Calculated properties

- BaRhSi in P4/nmm: r2SCAN+rVV10 layer thickness between outermost nuclei 5.70 Å, layer strain when freed 0.0 %, layer spacing in the crystal 9.83 Å, shortest contact between layers 4.97 Å
- NaRhBr4 in C2/m: r2SCAN+rVV10 layer thickness between outermost nuclei 2.97 Å, layer spacing in the crystal 5.76 Å, shortest contact between layers 3.62 Å
- Sr2P in R-3m: r2SCAN+rVV10 layer thickness between outermost nuclei 3.14 Å, layer strain when freed -0.7 %, layer spacing in the crystal 7.06 Å, shortest contact between layers 4.74 Å
- Al(OH)3 in P21/c: r2SCAN+rVV10 layer thickness between outermost nuclei 3.95 Å, layer spacing in the crystal 4.78 Å, shortest contact between layers 1.74 Å
- ZrTaTe4 in C2/m: r2SCAN+rVV10 layer thickness between outermost nuclei 3.61 Å, layer strain when freed 0.0 %, layer spacing in the crystal 6.81 Å, shortest contact between layers 3.87 Å
- MnTaTe4 in C2/m: r2SCAN+rVV10 layer thickness between outermost nuclei 3.42 Å, layer spacing in the crystal 6.49 Å, shortest contact between layers 3.84 Å
- HfP2S8 in C2/m: r2SCAN+rVV10 layer thickness between outermost nuclei 3.31 Å, layer spacing in the crystal 5.03 Å, shortest contact between layers 3.63 Å
- GdH2Br in R-3m: r2SCAN+rVV10 layer thickness between outermost nuclei 7.15 Å, layer strain when freed 0.0 %, layer spacing in the crystal 10.32 Å, shortest contact between layers 3.86 Å